Simulation summary

LAK on r²SCAN geometries run on a-InGaO (In:Ga = 1:5), Ga atom (bonded to 4 O; to 5 O without the defect; 2.47 Å from the defect) at an O vacancy holding one H (charge +1; as H on metal; the missing O was bonded to 4 Ga; nearest metals Ga at 1.9 Å, Ga at 2.1 Å, Ga at 2.5 Å, Ga at 2.7 Å and Ga at 3.0 Å) (remark: such values missed their lab check; a learned potential made the glass; the structure isn't a minimum in HSE06; includes a lasting rearrangement of the glass) finished: quadrupole coupling C_Q of ⁷¹Ga = 11.6 MHz
LAK on r²SCAN geometries run on a-GaZnO (Ga:Zn = 5:1), Ga atom (with a share of the trapped electrons; neighbours O at 1.86, 1.86 and 1.91 Å; nearest metal Ga at 2.40 Å; 1.43 Å from the defect) at an O vacancy (charge 0; the missing O was bonded to 3 Ga; nearest metals Ga at 1.4 Å, Ga at 1.6 Å, Ga at 2.6 Å, Ga at 3.3 Å and Ga at 3.3 Å) (remark: such values missed their lab check; a learned potential made the glass; includes a lasting rearrangement of the glass) finished: quadrupole coupling C_Q of ⁷¹Ga = -26.5 MHz, field-gradient asymmetry η = 0.71
HSE06 on r²SCAN geometries run on a-InGaO (In:Ga = 1:2), Ga atom (bonded to 5 O; 3.73 Å from the defect) at interstitial H (charge -1; as a hydroxyl; nearest metals Ga at 2.3 Å, In at 2.5 Å, In at 2.5 Å, In at 2.8 Å and Ga at 3.1 Å) (remark: such values missed their lab check; a learned potential made the glass; metals trap two of the electrons, and in HSE06 such forms are almost never as stable as charge +1; includes a lasting rearrangement of the glass) finished: quadrupole coupling C_Q of ⁷¹Ga = -21.3 MHz
r2SCAN run on amorphous Ga-Zn oxide (Ga:Zn = 1:1), Ga atom (bonded to 4 O; 3.45 Å from the defect) at an O vacancy holding one H (charge -1; as H on metal; the missing O was bonded to 2 Ga and 1 Zn; nearest metals Ga at 1.2 Å, Ga at 1.8 Å, Zn at 2.1 Å, Ga at 3.4 Å and Ga at 3.7 Å) (remark: such values missed their lab check; a learned potential made the glass; metals trap two of the electrons) finished: quadrupole coupling C_Q of ⁷¹Ga = 12.1 MHz, field-gradient asymmetry η = 0.48
HSE06 on r²SCAN geometries run on a-InGaZnO (In:Ga:Zn = 1:4:1), Ga atom (bonded to 5 O; 2.99 Å from the defect) at an O vacancy holding one H (charge -1; as H on metal; the missing O was bonded to 3 Ga and 1 Zn; nearest metals Ga at 1.5 Å, Ga at 1.8 Å, Zn at 2.2 Å, Ga at 2.4 Å and Zn at 3.4 Å) (remark: such values missed their lab check; a learned potential made the glass; it may ionize in a larger cell; metals trap two of the electrons, and in HSE06 such forms are almost never as stable as charge +1) finished: quadrupole coupling C_Q of ⁷¹Ga = 14.3 MHz
LAK on r²SCAN geometries run on a-InGaO (In:Ga = 1:1), Ga atom (bonded to 5 O; to 4 O without the defect; 3.98 Å from the defect) at an O vacancy (charge +2; the missing O was bonded to 1 In and 2 Ga; nearest metals In at 2.2 Å, Ga at 2.4 Å, Ga at 2.8 Å, In at 2.9 Å and In at 3.4 Å) (remark: such values missed their lab check; a learned potential made the glass; includes a lasting rearrangement of the glass) finished: quadrupole coupling C_Q of ⁷¹Ga = -19.4 MHz
LAK on r²SCAN geometries run on amorphous Ga2O3, Ga atom (bonded to 5 O; 2.71 Å from the defect) at interstitial H (charge -1; as H on metal; nearest metals Ga at 1.5 Å, Ga at 2.6 Å, Ga at 2.6 Å, Ga at 2.7 Å and Ga at 3.4 Å) (remark: such values missed their lab check; a learned potential made the glass; usually not the lowest form at this charge) finished: quadrupole coupling C_Q of ⁷¹Ga = 15.2 MHz
r²SCAN with semicore states run on a-InGaZnO (In:Ga:Zn = 1:2:1), Ga atom (bonded to 4 O at 1.81 to 1.93 Å), undefected host, quenched structure no. 7 (remark: such values missed their lab check; a learned potential made the glass) finished: quadrupole coupling C_Q of ⁷¹Ga = 20.5 MHz
r2SCAN run on a-InGaZnO (In:Ga:Zn = 2:3:1), Ga atom (bonded to 4 O; 2.69 Å from the defect) at interstitial H (charge -1; as H on metal; nearest metals Ga at 1.7 Å, Zn at 1.8 Å, Ga at 2.7 Å, Ga at 3.1 Å and In at 3.2 Å) (remark: such values missed their lab check; a learned potential made the glass; usually not the lowest form at this charge) finished: quadrupole coupling C_Q of ⁷¹Ga = -14.7 MHz, field-gradient asymmetry η = 0.72
LAK on r²SCAN geometries run on a-GaZnO (Ga:Zn = 1:2), Ga atom (bonded to 4 O; 3.78 Å from the defect) at an O vacancy holding one H (charge +1; as H on metal; the missing O was bonded to 3 Ga; nearest metals Ga at 1.8 Å, Ga at 1.9 Å, Ga at 2.5 Å, Zn at 3.4 Å and Zn at 3.6 Å) (remark: such values missed their lab check; a learned potential made the glass; includes a lasting rearrangement of the glass) finished: quadrupole coupling C_Q of ⁷¹Ga = 23.4 MHz
HSE06 on r²SCAN geometries run on a-GaZnO (Ga:Zn = 2:1), Ga atom (bonded to 4 O; 3.96 Å from the defect) at an O vacancy with two H 3.4 and 5.8 Å away (charge +2; as one H on metal and a hydroxyl; the missing O was bonded to 2 Ga and 1 Zn; the metals nearest to the vacant site are Ga at 1.7 Å, Ga at 2.0 Å, Zn at 2.2 Å, Ga at 3.3 Å and Zn at 3.4 Å) (remark: such values missed their lab check; a learned potential made the glass; includes a lasting rearrangement of the glass) finished: quadrupole coupling C_Q of ⁷¹Ga = -22.1 MHz
HSE06 on r²SCAN geometries run on a-InGaZnO (In:Ga:Zn = 3:2:1), Ga atom (bonded to 5 O; 2.61 Å from the defect) at an O vacancy holding two H (charge +2; as one H on metal and a hydroxyl; the missing O was bonded to 2 In, 1 Ga and 1 Zn; nearest metals Zn at 1.8 Å, Ga at 1.9 Å, In at 2.8 Å, In at 2.8 Å and In at 3.2 Å) (remark: such values missed their lab check; a learned potential made the glass) finished: quadrupole coupling C_Q of ⁷¹Ga = 27.1 MHz